Task: estimate the DFT (r2SCAN) result for O(i) migration in cubic Al (No. 225) (at the highest-energy saddle point for 3D diffusion, O coordinated by 4 Al) (remark: rough, from a coarse k-mesh).
Answer: trace of the relaxation volume tensor 9.0 Å^3

Task: estimate the rev-vdW-DF2//r²SCAN+rVV10 result for hydroxyl-covered β-Ga2O3(010) (5.8 bridging and 5.8 terminal OH/nm²) after OH-to-Cl ligand exchange at 5.8 sites/nm² (cell area 1.37 nm²).
Answer: E_vac(modified) − E_vac(unmodified), each relative to the potential deep in the slab 1.29 eV

Task: estimate the r²SCAN+rVV10 result for butanal adsorbed on bare Cu2O(111) (adsorbed as the whole molecule, 0.81 per square nanometre).
Answer: E_def,surf 0.41 eV, E_def(adsorbate) 0.11 eV, ΔE_int of the deformed adsorbate and slab -1.85 eV and adsorption energy contribution from nonlocal vdW correlation -0.36 eV

Task: estimate the DFT-PBEsol result for wurtzite Al0.67Sc0.33N with Mg on 8.33% of the cation sites and Si on 8.33% of the cation sites (stress-free, one quasi-random Al24Sc16Si4Mg4N48 cell) (remark: the same calculation in r2SCAN+rVV10 missed its lab check).
Answer: squared thickness-mode coupling factor k_t² 27.3 %

Q: What does rev-vdW-DF2//r²SCAN+rVV10 give for the etch step (*O)2SiF2 + HCl(g) → (*O)SiClF2 + *OH (HCl breaking the Si-O back bond) on α-quartz SiO2(0001) with 9.7 geminal silanols per nm² (1.44 nm² cell) (remark: not checked against measurements)?
A: The binding energy of the reactant on the surface before reaction (negative if bound) is -0.49 eV, the ΔE_rxn (separated reactants → product) is 0.74 eV and the reaction energy relative to the separated reactants, at the most favorable site found is 0.25 eV.

Q: What does HSE06-D3(BJ)//r²SCAN+rVV10 give for the etch step (*Si)2(*SiH)Si(NH2) + HCl(g) → (*Si)2SiCl(NH2) + *SiH2 (HCl breaking the Si-Si dimer bond) on silicon (100)-(2×1) surface whose dimers each carry one NH2 and one H, with NH2 always on the same side of the row (in-plane cell area of 1.18 nm²) (remark: its k-points omit Γ, so the gap may be too wide)?
A: The calculated pre-reaction bandgap of the thin slab with surface states is 1.96 eV, the pre-reaction highest occupied energy level of the slab with respect to vacuum is -4.82 eV, the pre-reaction lowest unoccupied energy level of the slab with respect to vacuum is -2.86 eV, the calculated E_gap (thin slab, incl. surface states, TS) is 2.05 eV and the calculated E_g of the thin slab with adsorbed products, surface states included is 2.06 eV.

Task: estimate the r²SCAN-D4//ωB97X-D3(BJ) result for the SnHI + I⁻ channel of DEA to gaseous SnHI2 (remark: not checked against measurements).
Answer: thermodynamic energy threshold E_thr at 0 K -1.45 eV

Q: What does r²SCAN (VASP) give for C substituting for Ga at an extrinsic stacking fault (ESF) on (111) in cubic GaAs (No. 216) (charge q = +1, vs. the same site in the bulk on the polar fault's lower-energy side) (remark: not checked against measurements; uncertain by about 0.005 eV from the potential step across the fault)?
A: The site energy at 1.2 Å from the fault center toward the anion face (cubic stacking) is -0.013 eV, the site energy ΔE in a hexagonal (h) stacking environment, 2.0 Å from the centre of the planar defect towards the cation-terminated face is 0.028 eV, the relative defect energy ΔE at a hexagonal (h) site 4.5 Å from the fault mid-plane towards the anion-polar face is 0.036 eV, the E_site at d = 5.3 Å from the fault center (cation-face side, cubic layer) is -0.032 eV and the E_site at d = 8.6 Å from the fault center (cation-face side, cubic layer) is -0.004 eV.